First-principles data

1. GaN covered by Mg₀.₇Si₀.₃O₁.₃: r²SCAN with hybrid band edges (remark: a learned potential made the glass) valence band discontinuity ΔEv (positive if higher in GaN) 1.562 eV
2. Ba₂Nb₅O₉ (001) (P4/mmm)/MgAl₂O₄ (100) (Fd-3m) stack: r²SCAN+rVV10 with HSE06 band edges (remark: this method failed a lab check: a barrier's change between two metals on one substrate) electron Schottky barrier 1.85 eV, hole Schottky barrier 5.42 eV